[r²SCAN] C at the (11-21)[1-100] symmetric tilt grain boundary in hcp Ru, substituting for Ru 1.5 Å from the boundary plane, one solute atom per 0.84 nm² (remark: this method missed its lab check; the solute relaxes over 1 Å off that site): segregation energy from an interstitial site in bulk Ru (negative if bound) = 0.94 eV